Computed values

Formula & Space group & Theory & Average volume per atom [Å³/atom] \\
\hline
LuAl3O6 & R3 & DFT (r2SCAN) & 9.5 \\